First-principles data

r²SCAN gives substitutional nitrogen on the oxygen site (N(O)) in Rb2Pb2O3 (rubidium lead oxide) (I213) a Huang-Rhys factor of the defect of 15.8 and a spectral width of the emission at room temperature of 0.43 eV.

GGA-PBEsol predicts that the Ir overlayer separated from the (110) face of GaP by 3 silicon planes has a log₁₀ D(E_midgap) of 13.22 per eV and cm² and a work of separation (WoS) of 2.99 J/m2.